First-principles data

Crystal; Symmetry; System; Method; Remark; Result
As1 P1 Ta2; Imm2; (100)-oriented surface, 6.7 Å film; PBEsol; -; "mean nearest-neighbor separation 2.475 Å; distance between the top and bottom atomic planes of the slab 5.367 Å; minimum atomic pair distance r_min 2.363 Å"
Ge1 Hf3 O16 Si4; P1; -; PBEsol; doubtful: the cell and its end members may not have kept one structure; enthalpy of mixing ΔH_mix from the P21 end members HfSiO4 and GeSiO4 -11.65 meV per atom